Calculated properties

1. dissociation of adsorbed Ir(CH₂CHCH₂)₃ into adsorbed Ir(CH₂CHCH₂)₂(CH₂CCH₂) and H on Ir(211): rev-vdW-DF2 (remark: this method puts whole depositions too far uphill) ΔE_rxn (species adsorbed separately) -0.86 eV